Calculated properties

Calculations on Pd2Ni3 in C2/m, monoclinic with MEAM (force field) yield a lowest optical phonon at the zone centre (negative if imaginary) of 123.1 cm⁻¹.
Experiment gives SiO2 (quartz, P3121) a mean surface energy of 0.78 J/m² (powder). Calculations on alpha-quartz silica(0001) surface (5.5-Å-thick slab) with revPBE (remark: doubtful: it includes the strain energy of another functional's geometry) yield a surface energy of 2.09 J/m².
With MACE-MPA-0 (machine-learned potential), we obtain for Si_Mg⁰ in bridgmanite (magnesium metasilicate) in Pnma, orthorhombic (pure-element reservoirs, 40-atom supercell) a defect formation energy of 4.70 eV.
Calculations on La6In8ICl in I4/m with MACE-MPA-0 (machine-learned potential) yield an energy of formation of -0.81 eV per atom.
Calculations on In4SbAsP2 in P-42m, tetragonal with PBE+D3(BJ) (remark: doubtful) yield a shear modulus (Hill average) of 20.71 GPa, a Young's modulus (Hill average) of 55.16 GPa, a Poisson's ratio (Hill average) of 0.332, a Vickers hardness (empirical estimate) of 3.128 GPa, a longitudinal speed of sound in a polycrystal of 3.986 km/s and a transverse speed of sound in a polycrystal of 2.001 km/s.
With r2SCAN+D4, we obtain for a 2D sheet of ordered AlSe0.5S0.5 in P63mc, hexagonal (2-layer-thick film) an ionization potential of 6.08 eV.
With PBE+D3(BJ), we obtain for SnSSe(110) surface in Imma, orthorhombic (8.0-Å-thick slab) an ionization potential of 5.75 eV.
Calculations on InGaO3(0001) surface in R-3, rhombohedral (18.6-Å-thick slab) with DFT-LDA yield an electron affinity of 4.61 eV.
Calculations on In_Pb in Ag5Pb2O6 in P-31m, trigonal (x_In = 25%) with r2SCAN+rVV10 yield a density of states within about 0.4 eV of the Fermi level of 0.065 states/eV per atom.
Calculations on Va_P⁰ in c-boron phosphide (54-atom simulation cell) with r2SCAN meta-GGA yield a mean outward shift of the defect site's first shell of neighbours of 0.155 Å and a largest shift of a host atom of 0.155 Å.
Calculations on the (11-20) face of LaYO3 (lanthanum yttrium oxide) in P-3m1, trigonal (7.5-Å-thick slab) with DFT-LDA yield an electron affinity of 1.62 eV.
With r2SCAN meta-GGA, we obtain for ordered Hf0.5Zr0.5O2(010) surface in Pmmn, orthorhombic (3.6-Å-thick slab) a surface energy of 1.08 J/m².
With DFT-LDA, we obtain for Ba2ZnO3(001) surface in C2/c, monoclinic (12.4-Å-thick slab) a calculated band gap of 2.48 eV.
Calculations on a 2D sheet of Sc2Ge2S5 in P-3m1, trigonal (1-layer-thick film) with DFT-LDA yield an electron affinity of 5.30 eV.
With DFT (PBE), we obtain for ullmannite-type PdSbS(001) surface in P213, cubic (12.5-Å-thick slab) a surface energy of 0.40 J/m².
Calculations on GaAlAsSb in Pm with DFT (PBE) yield a density of 4.532 g/cm³, a mean distance to the nearest neighbour of 2.542 Å, a lattice constant a of 7.327 Å, a lattice constant b of 4.238 Å, a lattice constant c of 7.337 Å and a β of the conventional cell of 109.3 °.
With PW91, we obtain for IrO2 (iridium oxide) in P42/mnm, tetragonal a density of states within about 0.4 eV of the Fermi level of 0.484 states/eV per atom.
With RPBE, we obtain for a neutral Rh-on-Ir antisite (site 2 of 2) in RhIr3O8 in Cmmm (24-atom cell) a density of states within about 0.4 eV of the Fermi level of 0.474 states/eV per atom.
With DFT (PBEsol), we obtain for CaBi2(001) surface in Cmcm, orthorhombic (4.5-Å-thick slab) a work function of 3.71 eV.
With DFT-LDA, we obtain for Zr2N2S(11-20) surface in P63/mmc, hexagonal (3.6-Å-thick slab) a mean distance to the nearest neighbour of 2.114 Å, a distance between the film's outermost nuclei of 2.260 Å and a shortest distance between two atoms of 1.996 Å.
With r2SCAN meta-GGA, we obtain for Al_Ru in RuIrO4 in P-421m, tetragonal (1 out of 4) a substitution energy of -4.73 eV.
With DFT (PBEsol), we obtain for In2AlSb2As(11-20) surface in P3m1, trigonal (4.4-Å-thick slab) an ionization potential of 5.05 eV.
With PET-OMAD-S (machine-learned potential), we obtain for CuGaIBr3 in Cm (remark: doubtful: it includes the strain energy of another functional's geometry) an energy of formation of -0.58 eV per atom.
With r2SCAN+D3(BJ)-ATM, we obtain for P_Se in HgSe (mercury selenide) in R3m, rhombohedral (doped at 1 in 16, biaxially strained by -1.2% in the (111) plane) a calculated gap between filled and empty levels of 0.000 eV.
With vdW-DF, we obtain for Va_Mo⁰ in WMoSe2Te2 in P-6m2, hexagonal (biaxially strained by -0.75% in the (0001) plane (ordered-cell indices), supercell of 24 atoms) (remark: doubtful: the moment doesn't fit the electron count, so bands are partly filled on this k-mesh) a net spin moment of the cell of 1.185 μB and a largest spin moment on one atom of 0.190 μB.
With DFT (PBE), we obtain for ε-iron (remark: doubtful) a density of states within about 0.4 eV of the Fermi level of 1.367 states/eV per atom.
With r2SCAN+D4, we obtain for O_i⁰ in thorite (thorium silicate) (pure-element reservoirs, 36-atom supercell) a defect formation energy of 1.56 eV.
Calculations on ordered Ga0.75Al0.25N in Amm2, orthorhombic with DFT (PBEsol) yield a lattice constant a of 3.160 Å, a lattice constant b of 6.319 Å and a lattice constant c of 8.927 Å.
With r2SCAN meta-GGA, we obtain for TiNbO4(100) surface in Cmmm, orthorhombic (10.0-Å-thick slab) a work function of 4.78 eV.
With DFT (PBEsol), we obtain for InGaAl2Se6 in P1, triclinic an energy of formation of -0.66 eV per atom.
With DFT (PBE), we obtain for In2AlGaS6 in R3, rhombohedral a calculated band gap of 0.98 eV.
With PBE0, we obtain for P substituting for Si in Ge5Si in P3m1 (1 in 4) (remark: doubtful) a net spin moment of the cell of 0.000 μB and a largest spin moment on one atom of 0.000 μB.